clean (101)-oriented anatase-type TiO2 surface, O atom (bonded to C, and to Ti of the surface) of intact adsorbed CoCp(CO)2, θ = 0.86 nm⁻² / r2SCAN+rVV10 / d(O–C) 1.16 Å / distance from adsorbate O to the bonded surface Ti atom 2.39 Å / vertical distance above the highest heavy atom of the adsorbate-free surface 1.4 Å
AlTi2C [P63/mmc], chlorine trapped by the aluminum vacancy, Cl adjacent to 6 Ti and 6 Al / r2SCAN meta-GGA / shortest Cl-Ti interatomic distance 2.60 Å / shortest Cl-Al interatomic distance 3.33 Å / distance from Cl to the nearest ideal Al lattice site (vacant) 0.35 Å
gaseous Si(SiMe3)F2, name: difluoro(trimethylsilyl)silicon / G0W0@ωB97X-D3(BJ)//ωB97X-D3(BJ) (remark: not checked against measurements) / EB of occupied level 1 (numbered from the HOMO, degenerate levels grouped) 8.1 eV / EB of occupied level 2 (numbered from the HOMO, degenerate levels grouped) 10.8 eV / EB of occupied level 3 (numbered from the HOMO, degenerate levels grouped) 11.5 eV / EB of occupied level 4 (numbered from the HOMO, degenerate levels grouped) 11.7 eV / EB of occupied level 5 (numbered from the HOMO, degenerate levels grouped) 14.0 eV / EB of occupied level 6 (numbered from the HOMO, degenerate levels grouped) 14.3 eV
ordered Mg0.25Zn0.75Se [P-43m], interstitial B atom (B_i), atomically ordered alloy / HSE06 hybrid DFT (remark: a lower state may be missing; a charge may not be stable; the host's gap may be too narrow; this method missed its lab check) / transition level ε(+1/0) measured from the VBM 2.17 eV / transition level ε(+1/0) measured down from the CBM 0.47 eV / transition level ε(0/-1) measured from the VBM 2.33 eV / transition level ε(0/-1) measured down from the CBM 0.31 eV
non-crystalline HfO2 confined between the (001) faces of two TiN electrodes, added F atom (bonded to 2 Hf at 2.14 Å and 1 Ti at 2.17 Å; 2.0 Å into the amorphous HfO2 from the electrode's outer plane) at F on O's site (2.0 Å into the amorphous HfO2 from the electrode's outer plane) in a stack / r2SCAN meta-GGA (remark: one small model of the interface; the stack has a lower, rebuilt form) / F Bader charge (ground state) -0.81 e / occupancy gain of the atom carrying the core hole (states within about ±1 eV of EF) 0.00
Cl-terminated α-cristobalite SiO2(101) (4.9 Cl nm⁻²), etch step (*O)2SiCl2 + HCl(g) + H2O(g) → (*O)SiCl3 + *OH + H2O(g) (HCl breaking the Si-O back bond, with H2O as the proton's relay; once the site has reacted with 1 HCl), computational cell spanning 1.63 nm² in the surface plane / r2SCAN+rVV10 (remark: charges from the smooth valence density) / Bader charge of the reacting Si atom at the transition state 3.02 e / Bader charge of the reacting Cl atom at the transition state -0.66 e
bare TiC(100), ordered monolayer of the amine C12H27N (R-NH2 → RNH2*, R = dodecyl), 5.36 molecules per nm², 1 per cell / BEEF-vdW on rev-vdW-DF2 geometries (remark: not checked against measurements) / energy change per molecule on reaction of the gas with the uncoated surface (negative if energy is released) -1.15 eV / φ (uncoated substrate) 4.64 eV
clean InAs(110) surface, neutral Se atom on As's site, cell cross-section 1.57 nm² parallel to the surface / r2SCAN+rVV10 / mean bond distance from Se in the top atomic layer to neighbouring host atoms 2.69 Å / average selenium–host bond length (selenium in the second atomic layer) 2.74 Å / avg. Se-host bond length (Se in atomic layer 3) 2.77 Å / fourth-layer mean Se–host bond length 2.74 Å / mean distance from selenium in the sixth atomic layer to its bonded host neighbours 2.74 Å
short-circuited RuO2(100)/Pca2_1-Hf0.5Zr0.5O2(001)/RuO2(100) heterostructure with each electrode terminated by its O plane, 8 cation planes thick, ordered alloy, rutile RuO2 strained to fit the film, abrupt single-domain model, polarization counted from cubic fluorite, with 1/2 O added and 1/2 H added for each outermost cation at its top interface, at the bottom electrode / RPBE on r2SCAN+rVV10 geometries (remark: the same calculation in r2SCAN+rVV10 missed its lab check; sensitive to spin; includes any change in the interface's bonding) / Φn(P away from electrode) − Φn(P toward electrode) 1.39 eV
alpha-Al2O3, pair made of a substitutional Ca impurity at the Al site and a substitutional Hf impurity at the Al site (Ca_Al–Hf_Al), most stable geometry for each charge state / HSE06 hybrid DFT (remark: not checked against measurements) / transition level ε(0/-1) measured from the VBM 7.16 eV / pressure coefficient of the (0/-1) charge transition level with respect to the valence band edge 14 meV/GPa / pressure coefficient of EC − ε(0/-1) 38 meV/GPa
CHOH* on Ru(0001) at an acac precoverage of 2.5 nm⁻², 1.59 nm² cell, acac: acetylacetonate / optB88-vdW//rev-vdW-DF2 (remark: the same calculation in rev-vdW-DF2 missed its lab check on clean surfaces) / formation energy relative to CH4(g), H2O(g) and H2(g) 1.07 eV
the reaction Hf(NH3)Cl* → Hf(NH2)Cl* + H* on Hf/N-terminated HfN(100) / rev-vdW-DF2 (remark: the barrier may be too low, as DFT didn't follow the whole path) / length of the breaking N-H bond in the transition state 1.28 Å / magnitude of the imaginary frequency at the transition state in the rigid-slab approximation 1160 1/cm / Bader charge on the adsorbate in the transition state (net) -0.14 e / zero-point energy correction to the forward activation energy -0.18 eV
tantalum in place of an tungsten atom in amorphous W39Si23N38, site-averaged / RPBE on r2SCAN geometries (remark: not checked against measurements; a learned potential made the glass; sites were chosen for an easy hop of the host's atom) / defect-pair binding energy with a neighbouring V_W (positive: attractive, negative: repulsive) -0.12 eV / migration barrier into a neighboring W vacancy 1.24 eV / vacancy-hop activation energy relative to W self-diffusion (migration barrier difference minus binding energy) 0.07 eV
HfZrO4 [Pc], Sb on Hf's site, net spin 0 μB at charge -3 and 1 μB at charge -4, in a metastable form at charge -4 / HSE06 hybrid DFT (remark: one charge is never the lowest (negative U); the same atoms are lower as another defect) / configuration-coordinate difference ΔQ between the q = -3 and q = -4 equilibrium geometries 4.18 amu^½ Å / ΔR_max between charge states -3 and -4 0.27 Å
SiC [F-43m], S substituting for C at the C-core Lomer edge dislocation, Burgers vector 1/2⟨110⟩, line along ⟨110⟩, glide plane (001), core structure: 5/7 ring, one defect per 12.3 Å of line / r2SCAN meta-GGA (remark: the crystal between the cell's cores is strongly sheared) / shortest bond length of S at the dislocation core in the +2 charge state 2.22 Å / Löwdin atomic charge of S at the dislocation core (defect charge state +2) -0.04 e / distance from the dislocation core center to the most stable site, q = +2 2.7 Å / Voronoi excess volume, before segregation, of its most favourable core site at charge +2 12.5 %
amorphous 1:4:1 indium-gallium-zinc oxide, O atom (neighbours Ga at 1.84 Å (which has 3 O), Ga at 2.11 Å (4 O), Ga at 2.16 Å (6 O), Ga at 2.19 Å (5 O); 2.23 Å from the defect) at an O vacancy holding one H (charge -1; as H on metal; the missing O was bonded to 1 In and 3 Ga; nearest metals Ga at 1.8 Å, Ga at 2.0 Å, In at 2.5 Å, Ga at 2.5 Å and Ga at 3.1 Å) / r2SCAN meta-GGA (remark: not checked against measurements; a learned potential made the glass; metals trap two of the electrons, and in HSE06 such forms are almost never as stable as charge +1; without the cell's charged background, about 0.2 eV higher per unit of positive charge; with the core hole its sign may differ) / O 1s binding energy shift in the initial-state approximation, relative to the O mean in the pristine film -0.28 eV / defect-induced initial-state shift in the O 1s binding energy of the same atom -0.79 eV
amorphous oxide of In and Zn in the atomic ratio 2:1, In atom (bonded to 6 O; 3.15 Å from the defect) at an O vacancy (charge +2; the missing O was bonded to 2 In and 2 Zn; nearest metals Zn at 2.1 Å, In at 2.4 Å, Zn at 2.5 Å, In at 2.7 Å and In at 3.2 Å) / r2SCAN meta-GGA (remark: such values missed their lab check, which had only other elements; a learned potential made the glass) / ¹¹⁵In C_Q -208 MHz / EFG asymmetry parameter η 0.53
amorphous In-Ga-Zn oxide (In:Ga:Zn = 10:1:1), hydroxyl's O at interstitial H (charge +1) / r2SCAN with half a core hole (remark: such values missed their lab check; a learned potential made the glass; some sites aren't minima in HSE06; some sites include a lasting rearrangement of the glass) / normalized first moment of the O K-edge XAS (528 to 548 eV, 1 eV broadening, aligned to the measured ZnO peak), averaged across the 7 sites with bonds to 2 In and 1 Zn 539.91 eV / O K-edge XAS centroid (528–548 eV, 1 eV broadening, calibrated to the measured ZnO peak, averaged over the 13 O sites bonded to 3 In) 539.92 eV / O K-edge onset shift relative to the same atom without the defect, averaged over 28 sites 2.18 eV / minimum signed shift among 28 sites of the O K-edge NEXAFS onset from that of the same atom in the defect-free cell 1.17 eV / displacement of the oxygen K-edge absorption threshold energy from the same atom's defect-free value, maximum over 28 sites 2.69 eV / standard deviation (1σ) of the O K-edge absorption onset shift over 28 sites 0.40 eV
bixbyite In2O3 [Ia-3], Mo on In's site, charge +1, spin 1, on the In site with 6 O at a mean 2.19 Å, about C2 symmetry, nucleus: In with 6 O at 2.17 to 2.27 Å, 3.38 Å from the atom with the most spin, mean of 2 alike / HSE06 hybrid DFT / NQCC of ¹¹⁵In 178 MHz / EFG asymmetry parameter η 0.25 / Voronoi spin population of the atom 0.009 electrons / Ns↑ − Ns↓ in the atom's PAW sphere 0.007 electrons / Np↑ − Np↓ in the atom's PAW sphere 0.003 electrons / d-orbital spin population in the atom's PAW sphere 0.001 electrons
amorphous In-Ga oxide (In:Ga = 1:2), O atom (bonded to 1 In and 2 Ga; to 2 In and 2 Ga without the defect; 2.47 Å from the defect) at interstitial H (charge -1; as a hydroxyl; nearest metals Ga at 2.3 Å, Ga at 2.5 Å, Ga at 2.5 Å, Ga at 2.6 Å and In at 3.0 Å) / r2SCAN meta-GGA (remark: such values missed their lab check; a learned potential made the glass; metals trap two of the electrons, and in HSE06 such forms are almost never as stable as charge +1; includes a lasting rearrangement of the glass) / C_Q(¹⁷O) 4.12 MHz / EFG asymmetry parameter η 0.78
the reaction Ni(tmeda)Cl2(g) + 2 AlH3(N(CH3)3)(g) → Ni(s) + 2 AlCl(g) + 2 N(CH3)3(g) + 2 C2H2(g) + 2 HCN(g) + 8 H2(g), tmeda: tetramethylethylenediamine / optB88-vdW//rev-vdW-DF2 (remark: this method missed its lab check, putting depositions too far uphill) / electronic contribution to the reaction energy 11.03 eV / ΔrG at 200 °C, pi = 1 bar for every gas 0.42 eV / ΔrG at 300 °C, pi = 1 bar for every gas -1.43 eV / ΔrG at 400 °C, pi = 1 bar for every gas -3.30 eV
TiN(111) with a mixed O/OH termination (O:OH = 2:1) filling all sites of the next N layer, O atom (in a molecule with no bond to the surface; bonded to H and C; accepting an H bond from O, donating an H bond to O) of intact adsorbed MeOH, θ = 1.08 nm⁻² / r2SCAN+rVV10 (remark: an idealized termination) / d(O–H) 0.98 Å / d(O–C) 1.43 Å / H-bond distance as acceptor, measured to the H on the donor O 1.64 Å / H···A contact length of the donated hydrogen bond (A = O) 1.85 Å / vertical distance above the highest heavy atom of the adsorbate-free surface 2.2 Å
NH3* + Cl* -> NH2* + HCl* on Al/Cu-terminated η2 CuAl (001) (lattice parameters b < c < a) / optB88-vdW//rev-vdW-DF2 (remark: the same calculation in rev-vdW-DF2 missed its lab check; a lower minimum lies just before the saddle) / ΔE‡ from the separately adsorbed reactants 1.76 eV
monoclinic HfO2 [P21/c], pair made of a substitutional Nb impurity at the Hf site and a substitutional S impurity at the O site (Nb_Hf–S_O), charge 0, spin 1/2, on the O site with 3 Hf at a mean 2.08 Å, about C1 symmetry, nucleus: Hf with 7 O at 2.04 to 2.23 Å, 3.49 Å from the atom with the most spin / HSE06 hybrid DFT (remark: hardly checked against measurements for such a metal; the isotropic part lacks core polarization) / ¹⁷⁷Hf HFC principal value Aii (lowest in magnitude) 11.3 MHz / hafnium-177 hyperfine interaction tensor eigenvalue with the middle absolute value 12.1 MHz / ¹⁷⁷Hf principal hyperfine coupling constant (largest in magnitude) 13.1 MHz
clean AlN(10-10) surface, etch step *AlCl + Cl2(g) → *AlCl-Cl + Cl (on 1 Al), where Cl is shared with Al (Cl2 splitting its Cl-Cl bond; once the site has reacted with 1 Cl2), computational cell spanning 0.93 nm² in the surface plane / r2SCAN+rVV10 (remark: not checked against measurements; a higher saddle may lie on the way; a lower path may exist; a spin crossing wasn't calculated; the saddle covers only a later part of the step) / activation energy barrier with the start of the path taken as zero 0.07 eV / TS energy relative to isolated reactants -3.18 eV
RuSi [Pm-3m], Br migration by the interstitial mechanism, on the way Br takes a site of Si and pushes that atom out / r2SCAN+rVV10 on rescaled r2SCAN geometries (remark: not checked against measurements; the small cell strains the interstitial, raising its energy; the small cell strains the saddle, raising its energy; the barrier differs much at the rougher settings that chose the path) / classical energy barrier to three-dimensional migration (no ZPE) 1.18 eV / 3D diffusion barrier with r2SCAN zero-point correction 1.17 eV
reaction Co(Me-amd)2(g) + 8/3 O3(g) → Co(s) + 4 CO2(g) + 4 HCN(g) + 7 H2(g), Me-amd: N,N'-dimethylacetamidinate / RPBE//rev-vdW-DF2 (remark: this method missed its lab check, putting depositions too far uphill) / electronic contribution to the reaction energy -14.20 eV / ΔrG at 200 °C, pi = 1 bar for every gas -22.81 eV / ΔrG at 300 °C, pi = 1 bar for every gas -24.28 eV / ΔrG at 400 °C, pi = 1 bar for every gas -25.76 eV
TiSi2 [Cmcm], Ir diffusion via vacancies, replacing titanium, paired with a titanium vacancy, with a < c < b / optB86b-vdW on r2SCAN geometries (remark: not checked against measurements) / binding energy of the solute–vacancy pair (positive values mean binding) 0.16 eV
HF2⁻ attack on a Hf(OH)3-OHf(OH)3 cluster representing HfO2 with Hf–O bond rupture in aqueous medium, explicit solvation by 4 further H2O, 1 mol dm⁻³ etchant, mechanism in which the metal first coordinates the new ligand / ωB97M-V/SMD//B3LYP-D4 (remark: this method missed its lab check; the change with temperature is unreliable; the metal has fewer neighbors than in many solids, so may react far more easily than its film; the metal may hold too few waters; ωB97M-V's barriers on metals are below measured ones; forms with a further bridge, which can be much lower, were left out) / effective activation Gibbs energy at 80 °C (maximum rise above the lowest preceding minimum, reactants included) 56.9 kJ mol⁻¹ / log10 of the reaction rate per bond in 1/s from the Eyring equation at 80 °C with 1 M etchant 4.5
V_N–H complex near the pseudomorphic Al0.25Ga0.75N/GaN(0001) interface, 1.0 Å into the Al0.25Ga0.75N from interface 1, the Ga face, (0001), of GaN against Al0.25Ga0.75N / HSE06 hybrid DFT (remark: one site in one model; the passivant doesn't stay bonded at the defect; its depth differs with its charge; not checked against measurements) / binding energy with respect to atomic H (positive = exothermic binding), q = +3 → +3 1.76 eV
H2O2 adsorbed on hydroxylated wurtzite ZnO(0001), with 5.6 bridging OH per nm², coverage 0.92 per nm², intact / rev-vdW-DF2//r2SCAN+rVV10 (remark: not checked against measurements; the slab has an unscreened polarization field; at best metastable, as a reacted form is lower in r2SCAN+rVV10; a bond of the surface opens) / Ead (negative values indicate attraction to the surface) -1.48 eV
SiH3CH3* dissociation into SiH2CH3* and H* on Si-terminated TaSi2(10-12) with 17.7 preadsorbed Ta atoms per nm², 1.53 nm² of surface per periodic cell / RPBE//rev-vdW-DF2 (remark: it may split as it lands; the layer has a lower arrangement that the search missed; further bonds break past the saddle) / activation energy from the adsorbed reactant 0.40 eV